Simulation summary

Calculations on Sc on Ta's site at the stacking fault on (0001) in TaSi2 [P6222] (with a shift of 1/6[2-1-10]) with RPBE on r2SCAN geometries (remark: not checked against measurements) yield an E$_{seg}$ at the site nearest the fault plane, negative for binding of 0.151 eV and a ΔE$_{seg}$ (most favorable site near the fault, negative = segregation favored) of 0.106 eV.
Calculations on Al_Si in CoSi(100) (Co/Si-terminated, site depth 0.6 Å) with r2SCAN+rVV10 on rescaled rev-vdW-DF2 geometries (remark: the same calculation in rev-vdW-DF2 missed its lab check on pure metals; the slab may have a lower magnetic state) yield an energy change on moving the impurity to this site from an equivalent site 4.4 Å below the surface of 0.05 eV.
Calculations on Sb on B's site at the intrinsic stacking fault on (111) in BN [F-43m] (charge 0) with PBEsol on r2SCAN geometries (remark: not checked against measurements) yield an E$_{seg}$ at the site nearest the fault plane, negative for binding of -0.693 eV.
With r2SCAN, we obtain for chromium on a ruthenium site at an I1-type (0001) stacking fault in ruthenium (Ru) [P6$_{3}$/mmc, hexagonal] (remark: not checked against measurements) an E$_{seg}$ at the site nearest the fault plane, negative for binding of -0.063 eV.
Calculations on substitutional S on the Si site at the (3,1) single Shockley stacking fault on the (0001) plane in silicon carbide (SiC) [P6$_{3}$mc, hexagonal] (4H polytype, Zhdanov stacking sequence running towards the silicon face, in the 0 charge state) with PBEsol on rescaled r2SCAN geometries (VASP) (remark: not checked against measurements; a lower structure may be missing) yield an E$_{seg}$ (site nearest the SF plane vs. bulk k site, negative = bound) of -0.073 eV.
With PBEsol on rescaled r2SCAN geometries (VASP), we obtain for As_In at the (111) intrinsic stacking fault in indium arsenide (InAs) [F$\bar{4}$3m, cubic] (charge state 0) (remark: not checked against measurements) an E$_{seg}$ at the site nearest the fault plane, negative for binding of -0.055 eV.
With BEEF-vdW on rescaled rev-vdW-DF2 geometries, we obtain for Al replacing one Ni atom in the topmost atomic layer of the Ni-terminated (100) surface of δ-Ni$_{2}$Si (b < a < c setting) (remark: the same calculation in rev-vdW-DF2 missed its lab check on pure metals) an energy change on moving the impurity to this site from an equivalent site 4.4 Å below the surface of -0.81 eV.
With RPBE on r2SCAN geometries, we obtain for Nb_Cu at the (111) intrinsic stacking fault in copper (Cu) [Fm$\bar{3}$m, cubic] (remark: not checked against measurements) an E$_{seg}$ at the site nearest the fault plane, negative for binding of 0.026 eV and a ΔE$_{seg}$ (most favorable site near the fault, negative = segregation favored) of -0.012 eV.